At the DD-PBE0 on HSE06 geometries level, Ga on Hf's site next to Ga on Hf's site in HfZrO4 (Pc) (polar orthorhombic phase, Hf and Zr in alternate (001) planes, charge -1, spin 1/2, about C1 symmetry, nucleus: Ga with 4 O at 1.90 to 1.97 Å, part of the defect, 2.7 Å from the atom with the most spin) (remark: this charge is never the stable one; the isotropic part lacks core polarization) shows an isotropic hf interaction constant a of ⁶⁹Ga of -18.7 MHz and a Ga-69 dipolar hyperfine constant A_dip (A∥ = A_iso + 2A_dip) of 0.46 MHz.
At the rev-vdW-DF2 level, the reaction Ir(cod)(Cp)* → Ir(cyclo[CCH2CH2CHCHCH2CH2CH])(Cp)* + H* on Ir(111) precovered with 5.6 CO per nm² (1.61 nm² cell, cod: 1,5-cyclooctadiene) shows a breaking C-H bond distance at the TS of 1.69 angstrom, an imaginary frequency of the transition state (magnitude, rigid slab) of 836 cm-1, a total net Bader charge of the adsorbed species in the TS geometry of 0.34 e and an E_ZPE(TS) − E_ZPE(IS) of -0.20 eV.
According to HSE06 hybrid DFT, H interstitial near the HfO2–Ge(001) interface (0.5 Å into the Ge from interface 2, the lower (001) face of Ge against HfO2, bonded to 1 O at charge +1, bonded to 1 O at charge -1, Fermi level at the VBM of Ge, against H2 molecules) (remark: one site in one model; its depth differs with its charge; not checked against measurements) has a formation energy of the defect with charge q = +1 of -1.43 eV.
At the RPBE ΔSCF on r2SCAN+rVV10 geometries level, an N atom (in NH3, which has no bond to the surface; bonded to 3 H; accepting an H bond from N, donating an H bond to N) of reacted NH2 (turned into NH3 (with H from the slab, with no bond to the surface)) on TiN(111), with a full layer of NH in the places of the next N (coverage 1.08 per nm²) (remark: its lab check passed, but had no case like this; an idealized termination; other products may be lower; a charge-transfer final state, so the main line may lie higher) shows an EB(N 1s) (EF = 0, calibrated to one experimental line) of 399.67 eV and an EB(N 1s) − EB(substrate N 1s) of 2.45 eV.